{"formula": "rhombohedral Sb2Se2Te", "sg": "R-3m", "case": "two-dimensional (2D) nanosheet, 2 layers thick", "xc": "HSE06 hybrid DFT", "computed lowest direct bandgap [eV]": 0.901}